First-principles data

Calculations on a nitrogen atom occupying an oxygen lattice site in orthorhombic RbNa2BO3 [Pmmn] (4f site at (0.54, 0.25, 0.66)) with DD-RSH-CAM yield a trap level Et − Ev (0/−1) of 5.34 eV and a trap depth Ec − Et (0/−1) of 2.27 eV.
Calculations on a sulfur monovacancy in monoclinic InSiS3 [C2/m] (4i site at (0.43, 0, 0.74)) with r²SCAN+rVV10 with HSE06 band edges (remark: further charges may be stable) yield a trap level Et − Ev (0/−1) of 1.59 eV, a trap depth Ec − Et (0/−1) of 0.70 eV, a trap level Et − Ev (−1/−2) of 1.92 eV and a trap depth Ec − Et (−1/−2) of 0.37 eV.
Calculations on a nickel atom occupying a zirconium lattice site in monoclinic Sr2Zr3O8 [C2/m] (Wyckoff site 4h, x = 0, y = 0.26, z = 0.5) with HSE06 yield a trap level Et − Ev (+3/+2) of 0.05 eV, a trap depth Ec − Et (+3/+2) of 5.45 eV, a trap level Et − Ev (+2/0) of 1.08 eV, a trap depth Ec − Et (+2/0) of 4.43 eV, a trap level Et − Ev (0/−1) of 1.61 eV and a trap depth Ec − Et (0/−1) of 3.89 eV.
Calculations on the hydrogen interstitial in monoclinic CdZnSe2 [Cm] with HSE06 yield a trap level Et − Ev (+1/−1) of 1.57 eV and a trap depth Ec − Et (+1/−1) of 0.27 eV.